{"compound": "Dy3O7Re", "space_group": "C222_1", "method": "r2SCAN meta-GGA", "rms displacement of Dy along the a axis at 298 K [Å]": 0.070, "√⟨u_b²⟩ of Dy at 298 K [Å]": 0.067, "u_rms,∥c(Dy, 298 K) [Å]": 0.063, "rms displacement of Re along the a axis at 298 K [Å]": 0.060, "√⟨u_b²⟩ of Re at 298 K [Å]": 0.053, "u_rms,∥c(Re, 298 K) [Å]": 0.049}
{"compound": "Ca3O18Sc2Se6", "space_group": "R-3c", "method": "r2SCAN meta-GGA", "u_rms,∥c(Ca, 298 K) [Å]": 0.109, "rms thermal displacement of Ca atoms normal to the c axis at 298 K [Å]": 0.094, "u_rms,∥c(Sc, 298 K) [Å]": 0.099, "rms thermal displacement of Sc atoms normal to the c axis at 298 K [Å]": 0.083, "u_rms,∥c(Se, 298 K) [Å]": 0.099, "rms thermal displacement of Se atoms normal to the c axis at 298 K [Å]": 0.092}